Al(CH3)* on Mo(321) | rev-vdW-DF2 | shortest Al–Mo bond length between adsorbate and surface: 2.62 Å | shortest C–Mo bond length between adsorbate and surface: 2.59 Å | adsorbate Al–C bond length: 2.05 Å | longest carbon-hydrogen bond length in the adsorbate: 1.12 Å